Calculations on the reaction Bi (adatom) + Ge (top layer) → Bi (top layer) + Ge (adatom) (incorporation of an adatom) on clean Si(001)-2×1, with its top layer of Ge (2.36 nm² cell) with r2SCAN+rVV10 yield a Hirshfeld charge of the Bi atom (as an adatom) of 0.18 e and a Hirshfeld charge of the Bi atom (in the top layer) of 0.13 e.